We ran rev-vdW-DF2 on Cu_5/Si(100)-p(2×2), clean, asymmetric dimers (unreacted with the surface) (remark: the same calculation in r2SCAN+rVV10 missed its lab check; an atom lies within the surface; rests on an intact structure that is metastable against reacting with the surface) and found that its energy of the heaped or upright form less the flat-lying form is 0.36 eV.